Simulation summary

r2SCAN+rVV10 with HSE06 band edges gives single-layer MoTe2 on a Cu(111) electrode (remark: this method failed a lab check: a barrier's change between two contacts, against spectra) an electron barrier of 0.556 eV and a hole barrier of 0.820 eV.

r2SCAN+rVV10 with HSE06 band edges predicts that single-layer InSe on a NbSe2 electrode (remark: this method failed a lab check: a barrier's change between two contacts, against spectra) has an electron barrier of 1.53 eV and a hole barrier of 0.883 eV.

r2SCAN+rVV10 with HSE06 band edges predicts that Im-3m Cr(100) on Fd-3m C(111), fit 2 (remark: this method failed a lab check: a barrier's change between two metals on one substrate) has an electron barrier of 3.88 eV and a hole barrier of 1.43 eV.

r2SCAN+rVV10 with HSE06 band edges predicts that Fm-3m TiC(100) on C2/c Y2MoO6(110) (remark: this method failed a lab check: a barrier's change between two metals on one substrate) has an electron barrier of 1.28 eV and a hole barrier of 2.05 eV.

r2SCAN+rVV10 with HSE06 band edges gives trigonal Sc2C(0001) on a hexagonal GaN(11-20) substrate, lattice match 2 (remark: this method failed a lab check: a barrier's change between two metals on one substrate) an electron barrier of 1.22 eV and a hole barrier of 1.98 eV.

r2SCAN+rVV10 with HSE06 band edges predicts that Fm-3m Ag(100) on P4mm BaTiO3(100) (remark: this method failed a lab check: a barrier's change between two metals on one substrate) has an electron barrier of 0.117 eV and a hole barrier of 3.17 eV.

r2SCAN+rVV10 with HSE06 band edges predicts that Cmce Ga(001) on F-43m GaP(110), fit 2 (remark: this method failed a lab check: a barrier's change between two metals on one substrate) has an electron barrier of 1.53 eV and a hole barrier of 0.680 eV.

r2SCAN+rVV10 with HSE06 band edges gives hexagonal C(0001) on a hexagonal Si3N4(10-10) substrate (remark: this method failed a lab check: a barrier's change between two metals on one substrate) an electron barrier of 3.49 eV and a hole barrier of 2.31 eV. As measured, the interface of C with Si3N4 has a valence band offset of 2.7 eV (C's edge is the higher, film, C is epitaxial graphene on 6H-SiC, XPS).

r2SCAN+rVV10 with HSE06 band edges predicts that monoclinic Ni3Sn4(001) on a cubic NaCl(100) substrate, lattice match 2 (remark: this method failed a lab check: a barrier's change between two metals on one substrate) has an electron barrier of 2.53 eV and a hole barrier of 4.16 eV.

r2SCAN+rVV10 with HSE06 band edges predicts that orthorhombic YGe(001) on a rock-salt MgO(100) substrate (remark: this method failed a lab check: a barrier's change between two metals on one substrate) has an electron barrier of 2.41 eV and a hole barrier of 4.29 eV.

r2SCAN+rVV10 with HSE06 band edges gives cubic YP(100) on a cubic CaS(100) substrate, lattice match 2 (remark: this method failed a lab check: a barrier's change between two metals on one substrate) an electron barrier of 1.67 eV and a hole barrier of 1.72 eV.

r2SCAN+rVV10 with HSE06 band edges gives fcc Pt(111) on a tetragonal GeO2(100) substrate (remark: this method failed a lab check: a barrier's change between two metals on one substrate) an electron barrier of 0.621 eV and a hole barrier of 3.13 eV.

r2SCAN with HSE06 band edges predicts that CoSi on top of InAs(110) (remark: this method failed a lab check: a barrier's change between two contacts on one III–V crystal; this method failed a lab check: a barrier's change between two nitrides or other such compounds on Si or Ge) has an electron barrier of -0.491 eV and a hole barrier of 0.741 eV.

r2SCAN+rVV10 with HSE06 band edges gives monolayer GeSe on PtTe2 (remark: this method failed a lab check: a barrier's change between two contacts, against spectra) an electron barrier of 1.08 eV and a hole barrier of 0.793 eV.

r2SCAN+rVV10 with HSE06 band edges gives α-Ti3AlC2(0001) on a cubic Li3Sb(110) substrate, lattice match 2 (remark: this method failed a lab check: a barrier's change between two metals on one substrate) an electron barrier of 0.0680 eV and a hole barrier of 0.960 eV.

r2SCAN+rVV10 with HSE06 band edges gives a Ru(0001) coating on BeO(11−20) an electron barrier of 5.32 eV.